[SevenNet-l3i5 (machine-learned potential)] Ca2In3As3 [P4mm], +1% uniaxial strain along [110], other dimensions held: strain energy = 0.233 meV per atom, longitudinal stress in uniaxial tension (+) or compression (−) = 0.279 GPa
[r2SCAN] potassium thallium chloride (KTlCl2) [P-3m1, no. 164]: bulk elastic modulus = 21 GPa
[PBEsol] LuTaO4 [I-4m2]: Debye temperature from elastic wave velocities = 324.7 K
[LDA] scandium gallium aluminum antimonide (Sc2GaAl2Sb5) [Cm, no. 8], Cm-type order, 50% pairs of dissimilar atoms (remark: doubtful: it includes the strain energy of another functional's geometry): ΔE relative to the Imm2 configuration = 2.511 meV per atom
[vdW-DF-C09] hafnium tantalum niobium carbide (HfTaNbC3) [P3m1, no. 156]: calculated E_gap = 0.00 eV
[GW (G0W0@PBE)] beta-H2CdO2, uniaxial strain ∥ [0001]: -0.5%: calculated minimum vertical band gap = 3.766 eV
[LDA] Pt5IrGe2Si [Pm, no. 6]: density of electronic states g(E) within roughly 0.2 eV on either side of the Fermi level = 0.439 states/eV per atom
[PBEsol] rocksalt zirconium nitride, uniaxial strain ∥ [110]: +1%: density of electronic states g(E) within roughly 0.2 eV on either side of the Fermi level = 0.326 states/eV per atom, mean Fermi speed = 10.30 10⁵ m/s, strain energy = 1.034 meV per atom, longitudinal stress in uniaxial tension (+) or compression (−) = 3.246 GPa